Computed values

| crystal | system | method | remark | arithmetic mean of the unsigned ⁷¹Ga quadrupole couplings C_Q (eQV_zz/h) at 5 such gallium sites [MHz] | ⁷¹Ga QCC magnitude (C_Q), min. of 5 sites where the metal is Ga [MHz] | upper end of the range of unsigned ⁷¹Ga quadrupole couplings C_Q at 5 such gallium sites [MHz] | 1σ dispersion of the absolute quadrupole coupling constant C_Q of gallium-71 over 5 sites occupied by gallium [MHz] |
|---|---|---|---|---|---|---|---|
| non-crystalline InGaZnO4 formed by cooling at 270 kelvin per picosecond | nearest metal to an H on metal at an O vacancy holding two H (charge +2) | LAK on r2SCAN geometries | such values missed their lab check; a learned potential made the glass; some sites include a lasting rearrangement of the glass | 17.9 | 10.0 | 27.5 | 6.5 |